Calculated properties

We ran r2SCAN+rVV10 on LiBaBi in P6$_{3}$/mmc and found that its m*$_{DOS}$,e is 1.10 m₀, its minimum directional electron effective mass is 0.30 m₀, its electron effective mass in the heaviest direction is 0.83 m₀, its splitting between the lowest and next conduction bands at the conduction band minimum is 0.50 eV, its valence-band DOS effective mass is 0.48 m₀ and its smallest principal effective mass of holes is 0.24 m₀.
When BaCu$_{2}$SnS$_{4}$ in P3$_{1}$21 is calculated with r²SCAN, the m*$_{DOS}$,e is 0.17 m₀, the minimum directional electron effective mass is 0.18 m₀, the electron effective mass in the heaviest direction is 0.21 m₀, the splitting between the lowest and next conduction bands at the conduction band minimum is 0.94 eV, the valence-band DOS effective mass is 1.42 m₀ and the smallest principal effective mass of holes is 0.90 m₀.
When Mg$_{2}$GaSbO$_{6}$ in R3 is calculated with r²SCAN, the m*$_{DOS}$,e is 0.36 m₀, the minimum directional electron effective mass is 0.34 m₀, the electron effective mass in the heaviest direction is 0.38 m₀, the splitting between the lowest and next conduction bands at the conduction band minimum is 4.51 eV, the valence-band DOS effective mass is 9.43 m₀ and the smallest principal effective mass of holes is 3.02 m₀.
We ran r2SCAN+U+rVV10 on Na2VBr2Cl2 in Cmmm and found that its m*$_{DOS}$,e is 9.42 m₀, its minimum energy separation to the next conduction band for states near the CBM is 0.13 eV, its minimum directional electron effective mass is 1.36 m₀, its electron effective mass in the heaviest direction is 47.59 m₀, its splitting between the lowest and next conduction bands at the conduction band minimum is 0.35 eV and its valence-band DOS effective mass is 24.63 m₀.
When Sc$_{2}$O$_{2}$ICl in P4mm is calculated with r2SCAN+D4, the m*$_{DOS}$,e is 9.20 m₀, the minimum energy separation to the next conduction band for states near the CBM is 0.01 eV, the minimum directional electron effective mass is 3.19 m₀, the electron effective mass in the heaviest direction is 4.52 m₀, the splitting between the lowest and next conduction bands at the conduction band minimum is 0.10 eV and the valence-band DOS effective mass is 3.34 m₀.
When CuCrO2 in Pnma is calculated with r2SCAN+U, the m*$_{DOS}$,e is 3.04 m₀, the minimum energy separation to the next conduction band for states near the CBM is 0.42 eV, the minimum directional electron effective mass is 1.54 m₀, the electron effective mass in the heaviest direction is 3.07 m₀, the splitting between the lowest and next conduction bands at the conduction band minimum is 0.66 eV and the valence-band DOS effective mass is 2.97 m₀.
When VOBr in Pmmn is calculated with r2SCAN+rVV10, the m*$_{DOS}$,e is 7.20 m₀, the minimum directional electron effective mass is 1.73 m₀, the electron effective mass in the heaviest direction is 41.73 m₀, the splitting between the lowest and next conduction bands at the conduction band minimum is 0.15 eV, the valence-band DOS effective mass is 11.03 m₀ and the smallest principal effective mass of holes is 4.75 m₀.
We ran r²SCAN on Tl$_{2}$FeIF$_{4}$ in Amm2 and found that its m*$_{DOS}$,e is 23.15 m₀, its minimum directional electron effective mass is 39.29 m₀, its splitting between the lowest and next conduction bands at the conduction band minimum is 0.25 eV, its valence-band DOS effective mass is 2.05 m₀, its smallest principal effective mass of holes is 0.28 m₀ and its splitting between the top two valence bands at the VBM is 0.14 eV.
When KZn4AsP2 in R3m, No. 160 is calculated with r²SCAN, the m*$_{DOS}$,e is 2.29 m₀, the minimum directional electron effective mass is 0.24 m₀, the electron effective mass in the heaviest direction is 2.77 m₀, the splitting between the lowest and next conduction bands at the conduction band minimum is 1.05 eV, the valence-band DOS effective mass is 1.22 m₀ and the smallest principal effective mass of holes is 0.37 m₀.
When ThTaN$_{3}$ in Pnma is calculated with r2SCAN+rVV10, the m*$_{DOS}$,e is 0.39 m₀, the minimum directional electron effective mass is 0.23 m₀, the electron effective mass in the heaviest direction is 0.66 m₀, the splitting between the lowest and next conduction bands at the conduction band minimum is 0.17 eV, the valence-band DOS effective mass is 0.61 m₀ and the smallest principal effective mass of holes is 0.28 m₀.
We ran r²SCAN on Sr$_{3}$MgGe$_{2}$O$_{8}$ in P2$_{1}$/c and found that its m*$_{DOS}$,e is 0.41 m₀, its minimum directional electron effective mass is 0.41 m₀, its electron effective mass in the heaviest direction is 0.42 m₀, its splitting between the lowest and next conduction bands at the conduction band minimum is 1.91 eV, its valence-band DOS effective mass is 5.58 m₀ and its smallest principal effective mass of holes is 3.80 m₀.
We ran r2SCAN+rVV10 on GeAs2S in Pmn21 and found that its m*$_{DOS}$,e is 0.42 m₀, its minimum directional electron effective mass is 0.12 m₀, its electron effective mass in the heaviest direction is 1.29 m₀, its splitting between the lowest and next conduction bands at the conduction band minimum is 1.63 eV, its valence-band DOS effective mass is 1.28 m₀ and its smallest principal effective mass of holes is 0.24 m₀.
When InTeI in P2$_{1}$/c is calculated with r2SCAN+rVV10, the m*$_{DOS}$,e is 0.87 m₀, the minimum directional electron effective mass is 0.43 m₀, the electron effective mass in the heaviest direction is 2.25 m₀, the splitting between the lowest and next conduction bands at the conduction band minimum is 0.11 eV, the valence-band DOS effective mass is 1.24 m₀ and the smallest principal effective mass of holes is 0.62 m₀.
When BiSI in P3m1 is calculated with r2SCAN+rVV10, the m*$_{DOS}$,e is 1.83 m₀, the minimum directional electron effective mass is 1.25 m₀, the electron effective mass in the heaviest direction is 1.89 m₀, the splitting between the lowest and next conduction bands at the conduction band minimum is 0.71 eV, the valence-band DOS effective mass is 5.35 m₀ and the smallest principal effective mass of holes is 0.85 m₀.
We ran r2SCAN+D4 on ordered W$_{0.5}$Mo$_{0.5}$O$_{3}$ in P4mm and found that its m*$_{DOS}$,e is 0.89 m₀, its minimum energy separation to the next conduction band for states near the CBM is 0.75 eV, its minimum directional electron effective mass is 0.16 m₀, its splitting between the lowest and next conduction bands at the conduction band minimum is 0.76 eV, its valence-band DOS effective mass is 3.42 m₀ and its minimum VB1–VB2 splitting over states near the VBM is 0.07 eV.
When LiMnP in P4/nmm is calculated with r²SCAN, the m*$_{DOS}$,e is 1.42 m₀, the minimum directional electron effective mass is 0.70 m₀, the electron effective mass in the heaviest direction is 0.93 m₀, the splitting between the lowest and next conduction bands at the conduction band minimum is 0.00 eV, the valence-band DOS effective mass is 2.65 m₀ and the smallest principal effective mass of holes is 0.71 m₀.
When CsInBr$_{3}$ in Fm$\bar{3}$m is calculated with r2SCAN+rVV10, the m*$_{DOS}$,e is 0.65 m₀, the minimum directional electron effective mass is 0.24 m₀, the electron effective mass in the heaviest direction is 0.24 m₀, the splitting between the lowest and next conduction bands at the conduction band minimum is 3.73 eV, the valence-band DOS effective mass is 2.77 m₀ and the smallest principal effective mass of holes is 0.51 m₀.
When Zn$_{2}$GeSiAs$_{4}$ in I$\bar{4}$ is calculated with r2SCAN+rVV10, the m*$_{DOS}$,e is 0.32 m₀, the minimum directional electron effective mass is 0.18 m₀, the electron effective mass in the heaviest direction is 0.20 m₀, the splitting between the lowest and next conduction bands at the conduction band minimum is 0.58 eV, the valence-band DOS effective mass is 0.53 m₀ and the smallest principal effective mass of holes is 0.32 m₀.
When HgCdGeSe$_{4}$ in I$\bar{4}$ is calculated with r2SCAN+rVV10, the m*$_{DOS}$,e is 0.12 m₀, the minimum directional electron effective mass is 0.12 m₀, the electron effective mass in the heaviest direction is 0.15 m₀, the splitting between the lowest and next conduction bands at the conduction band minimum is 2.00 eV, the valence-band DOS effective mass is 1.72 m₀ and the smallest principal effective mass of holes is 0.68 m₀.
When LiLa$_{2}$FeO$_{6}$ in R$\bar{3}$ is calculated with r2SCAN+U, the m*$_{DOS}$,e is 2.42 m₀, the minimum energy separation to the next conduction band for states near the CBM is 0.23 eV, the minimum directional electron effective mass is 2.01 m₀, the electron effective mass in the heaviest direction is 2.88 m₀, the splitting between the lowest and next conduction bands at the conduction band minimum is 0.31 eV and the valence-band DOS effective mass is 4.10 m₀.
When Sr$_{2}$Cu$_{2}$CoO$_{2}$Se$_{2}$ in I4/mmm is calculated with r²SCAN, the m*$_{DOS}$,e is 0.84 m₀, the minimum directional electron effective mass is 0.60 m₀, the electron effective mass in the heaviest direction is 1.43 m₀, the splitting between the lowest and next conduction bands at the conduction band minimum is 0.58 eV, the valence-band DOS effective mass is 3.36 m₀ and the smallest principal effective mass of holes is 0.80 m₀.
When AgAlS2 in P-4m2 is calculated with r²SCAN, the m*$_{DOS}$,e is 0.25 m₀, the minimum directional electron effective mass is 0.24 m₀, the electron effective mass in the heaviest direction is 0.30 m₀, the splitting between the lowest and next conduction bands at the conduction band minimum is 1.29 eV, the valence-band DOS effective mass is 3.41 m₀ and the smallest principal effective mass of holes is 1.28 m₀.
When Mn$_{3}$Cl$_{8}$ in P2 is calculated with r2SCAN+rVV10, the m*$_{DOS}$,e is 4.94 m₀, the minimum directional electron effective mass is 1.94 m₀, the splitting between the lowest and next conduction bands at the conduction band minimum is 0.43 eV, the valence-band DOS effective mass is 6.56 m₀, the smallest principal effective mass of holes is 0.84 m₀ and the splitting between the top two valence bands at the VBM is 0.88 eV.
When Bi$_{2}$OS$_{2}$ in P4/nmm is calculated with r2SCAN+rVV10, the m*$_{DOS}$,e is 1.47 m₀, the minimum directional electron effective mass is 0.17 m₀, the electron effective mass in the heaviest direction is 22.96 m₀, the splitting between the lowest and next conduction bands at the conduction band minimum is 0.12 eV, the valence-band DOS effective mass is 1.18 m₀ and the smallest principal effective mass of holes is 0.14 m₀.
We ran r²SCAN on Sn2SeS in R3m and found that its m*$_{DOS}$,e is 1.04 m₀, its minimum directional electron effective mass is 0.18 m₀, its electron effective mass in the heaviest direction is 0.21 m₀, its splitting between the lowest and next conduction bands at the conduction band minimum is 1.27 eV, its valence-band DOS effective mass is 0.80 m₀ and its smallest principal effective mass of holes is 0.18 m₀.
When Ge$_{2}$(OH)Br in Cm is calculated with r2SCAN+rVV10, the m*$_{DOS}$,e is 0.29 m₀, the minimum directional electron effective mass is 0.05 m₀, the electron effective mass in the heaviest direction is 19.99 m₀, the splitting between the lowest and next conduction bands at the conduction band minimum is 2.13 eV, the valence-band DOS effective mass is 0.46 m₀ and the smallest principal effective mass of holes is 0.07 m₀.
When RaCd2As2 in P-3m1 is calculated with r2SCAN+rVV10, the m*$_{DOS}$,e is 0.06 m₀, the minimum directional electron effective mass is 0.06 m₀, the electron effective mass in the heaviest direction is 0.07 m₀, the splitting between the lowest and next conduction bands at the conduction band minimum is 0.20 eV, the valence-band DOS effective mass is 0.47 m₀ and the smallest principal effective mass of holes is 0.10 m₀.
We ran r2SCAN+rVV10 on Tl2PdSiS4 in I4/mcm and found that its m*$_{DOS}$,e is 1.18 m₀, its minimum directional electron effective mass is 0.152 m₀, its electron effective mass in the heaviest direction is 0.982 m₀, its splitting between the lowest and next conduction bands at the conduction band minimum is 0.37 eV, its valence-band DOS effective mass is 0.596 m₀ and its smallest principal effective mass of holes is 0.431 m₀.
We ran r²SCAN on Cu$_{2}$CdSiS$_{4}$ in Pmn2$_{1}$ and found that its m*$_{DOS}$,e is 0.24 m₀, its minimum directional electron effective mass is 0.21 m₀, its electron effective mass in the heaviest direction is 0.31 m₀, its splitting between the lowest and next conduction bands at the conduction band minimum is 0.73 eV, its valence-band DOS effective mass is 1.38 m₀ and its smallest principal effective mass of holes is 0.59 m₀.
When Ca$_{2}$CrSbO$_{6}$ in P2$_{1}$/c is calculated with r2SCAN+U, the m*$_{DOS}$,e is 1.08 m₀, the minimum energy separation to the next conduction band for states near the CBM is 0.00 eV, the minimum directional electron effective mass is 1.07 m₀, the electron effective mass in the heaviest direction is 1.31 m₀, the splitting between the lowest and next conduction bands at the conduction band minimum is 1.31 eV and the valence-band DOS effective mass is 2.92 m₀.
When NaCrTe$_{2}$ in P$\bar{3}$m1 is calculated with r2SCAN+rVV10, the m*$_{DOS}$,e is 5.04 m₀, the minimum directional electron effective mass is 0.61 m₀, the splitting between the lowest and next conduction bands at the conduction band minimum is 0.59 eV, the valence-band DOS effective mass is 1.94 m₀, the smallest principal effective mass of holes is 0.55 m₀ and the splitting between the top two valence bands at the VBM is 0.00 eV.
When Sr$_{2}$HfSnO$_{6}$ in P2$_{1}$/m is calculated with r²SCAN, the m*$_{DOS}$,e is 0.42 m₀, the minimum directional electron effective mass is 0.37 m₀, the electron effective mass in the heaviest direction is 0.53 m₀, the splitting between the lowest and next conduction bands at the conduction band minimum is 1.30 eV, the valence-band DOS effective mass is 4.01 m₀ and the smallest principal effective mass of holes is 2.55 m₀.